{"compound": "tetragonal Zn5Ga4", "space_group": "I4/mmm, no. 139", "method": "r²SCAN", "N(E_F) [per eV per atom]": 0.35}
{"compound": "triclinic C3H6F3O3SSe2", "space_group": "P-1, no. 2", "method": "r2SCAN+rVV10", "formation enthalpy [eV atom⁻¹]": -0.75}